Calculated properties

formula & space group & system & functional & remark & result & measured \\
\hline
titanium tin sulfide TiSn$_{3}$S$_{8}$ & R$\bar{3}$m, no. 166 & neutral Sn self-interstitial, 24-atom simulation cell, with respect to the elemental phases & BLYP & doubtful: it includes the strain energy of another functional's geometry & formation energy 0.6 eV & - \\
hafnium vanadium germanide HfVGe & I4/mmm, no. 139 & (001) surface plane, slab thickness = 14.4 Å & PBE & - & work function 3.2 eV & - \\
ordered Ge$_{0.5}$Si$_{0.5}$O$_{2}$(010) surface & P2$_{1}$/c, no. 14 & slab thickness = 6.6 Å & HSE06@PBE & - & computed smallest direct gap 4.633 eV & - \\
Si$_{3}$C & P$\bar{4}$m2, no. 115 & - & PBE & - & lattice constant a 3.442 Å; lattice constant c 5.023 Å & - \\
HfZr3TiN5 & Imm2 & - & PET-MAD-S 1.6 (machine-learned potential) & - & formation energy -1.9 eV/atom & - \\
TaSTe & I-4m2 & (001) surface, 15.7 Å film & r2SCAN & doubtful: it includes the strain energy of another functional's geometry & surface energy 0.3 J/m2 & - \\
CuI & P4/nmm & sheet, 1 layer & PBE+D3(BJ) & - & electron effective mass 0.35 m_e & - \\
Ni$_{3}$Fe intermetallic & I4/mmm, no. 139 & Zn dopant on a Fe site, 20% Zn doping & PBE & - & density of states within about 0.4 eV of the Fermi level 1.030 states/eV per atom; spin polarisation near the Fermi level -55.33 %; net spin moment of the cell 19.41 μB; largest spin moment on one atom 2.800 μB & - \\
SiGe$_{3}$S$_{4}$Se$_{4}$ & P1, no. 1 & neutral vacancy on the Ge sublattice (site 2 of 3), 36-atom simulation cell, with respect to the elemental phases & vdW-DF2 & doubtful: it includes the strain energy of another functional's geometry & formation energy 1.9 eV & - \\
Ni & Fm-3m & - & PW91 & - & magnetic moment 0.7 μB/atom & saturation moment per atom 0.61 μB (fcc, 298 K) \\
L11 NiCu & R-3m & - & PBEsol & doubtful & magnetic moment 0.1 μB/atom & - \\
AlFe$_{2}$Co$_{3}$ intermetallic & P$\bar{3}$m1, no. 164 & - & PBE & doubtful: it includes the strain energy of another functional's geometry & formation energy -0.2 eV/atom & - \\
Hg$_{3}$Zn$_{2}$Se$_{2}$Te$_{3}$(11$\bar{2}$0) surface & R3m, no. 160 & slab thickness = 6.7 Å & LDA & - & ionization potential 5.4 eV & - \\
cobalt chromium chloride CoCrCl$_{6}$ & - & ultrathin sheet & LDA & - & computed band gap 1.0 eV & - \\
strontium palladium oxide Sr$_{2}$PdO$_{3}$ & Immm, no. 71 & Au dopant on a Pd site, 1/5 substitution & AM05 & doubtful: it includes the strain energy of another functional's geometry & substitution energy 1.1 eV & - \\
trigonal Te & P3121 & (0001) surface, 17.9 Å film & PBE & - & surface energy 0.4 J/m2 & - \\
Cu$_{2}$SnBi intermetallic & P$\bar{6}$m2, no. 187 & (11$\bar{2}$0) surface plane, slab thickness = 8.5 Å & PBEsol & - & computed band gap 0.0 eV & - \\
InSc3O6 & R3 & - & PBE & doubtful: it includes the strain energy of another functional's geometry & formation energy -3.0 eV/atom & - \\
Al$_{8}$AsP$_{3}$Sb$_{4}$ & R3m, no. 160 & - & HSE03 & doubtful: it includes the strain energy of another functional's geometry & energy of mixing from Al2AsSb and Al2PSb in the R3m structure 1.095 meV/atom & - \\
ordered CdS$_{0.6}$Se$_{0.4}$(11$\bar{2}$0) surface & R3m, no. 160 & slab thickness = 4.3 Å & MACE-MPA-0 (machine-learned potential) & - & surface energy 0.2 J/m2 & - \\
aluminum vanadium carbide AlVC$_{2}$ & R3m, no. 160 & (11$\bar{2}$0) surface plane, slab thickness = 4.9 Å & PET-MAD-S 1.6+D3(BJ) (machine-learned potential) & - & surface energy 2.3 J/m2 & - \\
gallium aluminum nitride Ga$_{2}$AlN$_{3}$ & P3m1, no. 156 & neutral N self-interstitial, 36-atom host supercell & LDA & - & net spin moment of the cell 1 μB; largest spin moment on one atom 0.493 μB & - \\
In$_{2}$AlAsSb$_{2}$ & P3m1, no. 156 & S dopant on a Sb site (next to 1 Al and 3 In), 1/8 substitution & r2SCAN & - & substitution energy -0.5 eV & - \\
Nb4CN4 & I4/m & - & LDA & - & density of states within about 0.4 eV of the Fermi level 0.239 states/eV per atom & - \\
CdI2-type MgCl$_{2}$ & - & neutral vacancy on the Cl sublattice, +1% biaxial strain in the (0001) plane, 27-atom supercell & r2SCAN+D3(BJ) & - & net spin moment of the cell 1 μB; largest spin moment on one atom 0.040 μB & - \\
MgZn2-type BaMg$_{2}$(10$\bar{1}$0) surface & - & slab thickness = 11.2 Å & AM05 & - & computed band gap 0.0 eV & - \\
sodium lithium selenide NaLiSe & F$\bar{4}$3m, no. 216 & (110) surface plane, slab thickness = 13.8 Å & HSE06@PBE & doubtful: the cells may differ in a second way, such as a distortion that only some of them made, so their differences needn't come from the stated change & computed band gap 3.1 eV & - \\
chromium rhenium oxide CrReO$_{4}$ & P$\bar{4}$3m, no. 215 & Bi dopant on a Cr site, 1/8 substitution & r2SCAN & doubtful & net spin moment of the cell 35 μB & - \\
SiGe & P1 & - & PBEsol & - & lattice constant a 3.932 Å; lattice constant b 6.802 Å; lattice constant c 6.802 Å & - \\
LaYAl2O6 & R32 & neutral Y-on-La antisite, 40-atom cell, from the pure elements & revTPSS & doubtful: it includes the strain energy of another functional's geometry & formation energy -0.1 eV & - \\
Zn5S2SeTe2 & Imm2 & - & PBE & - & bulk modulus 55 GPa & - \\
LiGaTe2 & P-4m2 & neutral Te vacancy, 32-atom cell, from the pure elements & PBEsol & - & formation energy 2.2 eV & - \\